First-principles data

a-SiO$_{2}$ (4.1 OH/nm²), reaction OH* + imidazole → N2C3H3* + H2O, 1.45 nm² surface unit cell | r2SCAN+rVV10 (remark: this method missed its lab check on barriers; one patch of a glass that a learned potential made; the reference surface relaxed to a lower form; the slab has a lower form) | transition-state energy (relative to the separated reactants) 0.80 eV
reduced-density amorphous InGaZnO$_{4}$ (ρ = 4.75 g cm⁻³), Zn atom (with a share of the trapped electrons; neighbours O at 1.92, 1.95 and 1.99 Å; nearest metal In at 2.68 Å; 1.59 Å from the defect) at an O vacancy (charge 0; the missing O was bonded to 1 In and 3 Zn; nearest metals Zn at 1.6 Å, In at 1.6 Å, Zn at 2.3 Å, Zn at 3.0 Å and Zn at 3.1 Å) | r²SCAN (remark: not checked against measurements; a learned potential made the glass; includes a lasting rearrangement of the glass; with the core hole its sign may differ) | initial-state Zn 1s binding-energy shift (relative to its element's mean in the defect-free film) 0.48 eV | initial-state Zn 1s binding-energy shift (relative to the same atom without the defect) 0.89 eV